{"formula": "Fe7Co4Ni3", "sg": "P4/mmm, No. 123", "case": "under an applied pressure of 16 GPa", "xc": "GGA-PBEsol", "net moment [μB per atom]": 1.93}
{"formula": "W2Se3S", "case": "sheet, +4.8% biaxial strain in its plane", "xc": "GGA-PBEsol", "remark": "doubtful", "ionization potential [eV]": 5.06}
{"formula": "Fe5Co3", "sg": "Im-3m, No. 229", "case": "+1.5% (111) biaxial strain", "xc": "CHGNet 0.3.0 (machine-learned potential)", "volume [Å³ per atom]": 11.7}
{"formula": "SnSi3C2Ge2", "sg": "P3m1, No. 156", "xc": "GFN1-xTB (tight binding)", "volume [Å³ per atom]": 16.6}
{"formula": "TaPt3", "sg": "Pmmn, No. 59", "case": "-1% (001) biaxial strain", "xc": "GGA-PBEsol", "density of states within about 0.2 eV of the Fermi level [states/eV per atom]": 0.554, "energy relative to the unstrained cell [meV/atom]": 4.915, "mean in-plane stress, positive in tension [GPa]": -5.121}
{"formula": "In6TeS2Se3", "case": "sheet", "xc": "LDA", "theoretical band gap [eV]": 1.31}
{"formula": "ordered Sc0.5Al0.5N", "sg": "P4/mmm, No. 123", "case": "(110) biaxial strain, ε∥ = +2%, ε⊥ = 0", "xc": "GGA-PBE", "energy relative to the unstrained cell [meV/atom]": 11.75, "mean in-plane stress, positive in tension [GPa]": 8.952}
{"formula": "Pb2ZrTiO6", "sg": "Pmm2, No. 25", "case": "Pm before optimization", "xc": "MACE-MPA-0 (machine-learned potential)", "energy of formation [eV per atom]": -2.52}
{"formula": "fluorite-type SrF2", "case": "(110) biaxial strain, ε∥ = +1%, ε⊥ = 0", "xc": "WC", "energy relative to the unstrained cell [meV/atom]": 1.712, "mean in-plane stress, positive in tension [GPa]": 1.697}
{"formula": "Hf4C3N", "sg": "Cmmm", "xc": "PET-OMAD-S (machine-learned potential)", "remark": "without LO-TO splitting", "top optical phonon [cm⁻¹]": 683}
{"formula": "NiZnSn2", "sg": "P-3m1, No. 164", "case": "-1% (11-20) biaxial strain", "xc": "GGA-PBEsol", "strain normal to the (11-20) plane [%]": 0.945}
{"formula": "NbSnS2Se2", "sg": "Cm, No. 8", "case": "shear strain of +3.6% between the [010] and [100] directions", "xc": "LDA", "density of states within about 0.2 eV of the Fermi level [states/eV per atom]": 0.341, "energy relative to the unstrained cell [meV/atom]": 1.968, "shear stress [GPa]": 1.027}